First-principles data

Calculations on YCu2ScS4 (P21/m) with r2SCAN meta-GGA yield a mass density of 4.15 g/cm^3, a signed distance to the hull of all other phases (positive above) of 19 meV per atom and an atomization energy per atom of 5.00 eV atom⁻¹.